DFT results

GaAlAs2:O (P-4m2, [O] = 3.4×10²⁰ cm⁻³, 1.56% of As sites), ordered alloy, periodic array of neutral dopants, at the undoped r2SCAN lattice, site symmetry mm2, no spin-orbit coupling; LAK on r2SCAN geometries (remark: not checked against measurements; another form is close in energy, and other methods may prefer it); magnetic moment per dopant: 1 μB; magnetic moment on O: 0.06 μB; magnetic moment on O's neighbors: 0.27 μB
MgZnO2:Nb (space group Pmc2₁) with Nb substituting 6.25% of Zn, [Nb_Zn] = 1.3×10²¹ cm⁻³, ordered-alloy model without spin-orbit coupling, periodic arrangement of neutral dopant atoms, undoped bulk r2SCAN cell dimensions; TASK on r2SCAN geometries (remark: not checked against measurements); magnetic moment per dopant: 2.05 μB; magnetic moment on Nb: 1.58 μB; magnetic moment on Nb's neighbors: 0.01 μB